DFT results

crystal	system	functional	remark	harmonic band position averaged over modes with intensities as weights [cm^-1]
α-cristobalite SiO2(101) with a single-silanol density of 4.9 nm⁻²	band of the Si-O stretch of OH bonded to Si (mixed with the bend of OH bonded to Si; motion of the slab's own bonds; 6 modes per cell) at the reacting site after the step Hf-O-H* + TiCl4 → Hf-O-TiCl3* + HCl (earlier: HfCl4 binds at O-H and loses Cl as HCl, then H2O replaces the grafted group's Cl with OH, releasing HCl (three times)), cell area 1.6 nm²	DFT-PBEsol	such values missed their lab check in r2SCAN+rVV10; the product may have lower forms	935